DFT results

Within r²SCAN, NiPtGa (space group Pnma, #62) is found to have a principal EFG component Vzz at the Pt site of -12.7 ×10²¹ V/m² and a ηQ(Pt) of 0.25.
Within r²SCAN, CaAuZn (space group Imm2, #44) is found to have a principal EFG component Vzz at the Au site of 15.4 ×10²¹ V/m², a ηQ(Au) of 0.10, a magnitude of e²qQ/h at the Au site of 204 MHz and a maximum gold nuclear quadrupole resonance (NQR) frequency of 102 MHz.
Within r²SCAN with HSE06 band edges, interstitial W in Ba2WO3F4 (space group Cc, #9) (at the chemical potential limit most favorable to the defect) (remark: further charges may be stable) is found to have a ΔHf (EF = E_VBM + Eg/2) of -0.43 eV.
Ca6Zn2O (space group P21/c, #14) was studied in r²SCAN, where its magnitude of e²qQ/h at the O site equals 0.391 MHz and its maximum oxygen nuclear quadrupole resonance (NQR) frequency equals 0.106 MHz.
Within r²SCAN+rVV10 shifted to the HSE06 gap, CsLi3Np2S6 (space group C2/m, #12) is found to have a long-wavelength refractive index of 2.23, an electronic part of the relative permittivity (εel) of 4.96, a refractive index at a wavelength of 589 nm of 2.49, a long-wavelength refractive-index anisotropy of 0.206, a birefringence at a wavelength of 589 nm of 0.534 and a direct optical absorption onset E_onset at 1 μm⁻¹ of 2.17 eV.
When RbFeS2 (C2/c) is measured, the Néel temperature is 188 K (specific heat). RbFeS2 (space group C2/c, #15) was studied in r²SCAN, where its antiferromagnetic transition temperature equals 276 K.
CsTbHgSe3 (space group Cmcm) was studied in r²SCAN+rVV10, where its magnitude of e²qQ/h at the Hg site equals 173 MHz and its maximum mercury nuclear quadrupole resonance (NQR) frequency equals 87.8 MHz.
Within r²SCAN+SOC, CrZrSe3 (space group R-3) is found to have a magnetic anisotropy energy density of -0.073 MJ/m³ and a magnetocrystalline anisotropy (MCA) of -0.052 meV per magnetic atom.
Within HSE, a P-on-B antisite defect in zincblende boron monophosphide (space group F-43m, #216) (remark: further charges may be stable) is found to have a double donor level (2+/+) above Ev of 1.11 eV and a double donor level (2+/+) below Ec of 0.85 eV.
Within r²SCAN with HSE06 band edges, a Co atom occupying a Li lattice site in beta-lithium boronitride (Wyckoff 4e, x = 0.24, y = 0.21, z = 0.31) is found to have a double donor level (2+/+) above Ev of 0.35 eV.
GaAlSb2 (space group I-42d, #122) was studied in r²SCAN+rVV10 and r²SCAN, where its e⁻ polaron eff. mass equals 0.16 mₑ and its polaron effective mass mp* (holes) equals 0.33 mₑ.
Within r²SCAN+SOC, Co5Al (space group Cmmm, #65) is found to have a magnetic anisotropy energy density of 0.42 MJ/m³, a magnetocrystalline anisotropy (MCA) of 0.035 meV per magnetic atom, a magnetocrystalline anisotropy field μ₀H_A of 0.74 T, a magnetic hardness parameter κ of 0.51 and a theoretical maximum energy product of 400 kJ/m³.
Within r²SCAN, Sr8AuIn2 (space group C2/m, #12) is found to have a ρλ along the worst axis of 90.7 ×10⁻¹⁶ Ω m².
Within r²SCAN with HSE06 band edges, interstitial N in Ca6GaN5 (space group P63/mcm, #193) (at the chemical potential limit most favorable to the defect) (remark: further charges may be stable) is found to have a charge-state +3 formation energy (EF at the VB maximum) of -0.05 eV, a charge-state +2 formation energy (EF at the VB maximum) of 0.03 eV and a charge-state +1 formation energy (EF at the VB maximum) of 0.44 eV.
Sr2Ir2Ga (space group C2/c, #15) was studied in r²SCAN, where its principal EFG component Vzz at the Ir site equals -25.0 ×10²¹ V/m² and its ηQ(Ir) equals 0.39.
N-type conduction in Mg4CdS5 (space group P3m1, #156) was studied in r²SCAN+SOC, where its thermoelectric power at room temperature and a carrier density of 1e+18 cm⁻³ equals -355 μV/K, its thermoelectric power at room temperature and a carrier density of 1e+19 cm⁻³ equals -160 μV/K and its thermoelectric power at room temperature and a carrier density of 1e+20 cm⁻³ equals -25 μV/K.